Task: estimate the r2SCAN+rVV10 result for an unsupported w-ZnO(0001) film (P6_3mc, 6 cation layers) (2×2 cell, with 4 × (NH2⁻ added on the positive face and H⁺ added on the negative face) per 36 Å² cell) (remark: not checked against measurements; some molecules are loosely bound and turn easily; sensitive to the arrangement of H).
Answer: vacuum-level shift on going from the negatively to the positively polarised face -0.12 eV

Task: estimate the PBEsol on r2SCAN+rVV10 geometries result for a freestanding (001)-oriented Hf0.5Zr0.5O2 thin film 6 cation layers thick, cut from the ferroelectric orthorhombic Pca2_1 phase (polar axis c, Hf and Zr in alternate planes, with 1 × (3 O replaced by 2 N) on each face per 26 Å² cell, faces named by its polarization as cut) (remark: not checked against measurements; the film left that phase as it relaxed, and what it became depends on the search).
Answer: vacuum-level shift on going from the negatively to the positively polarised face 1.38 eV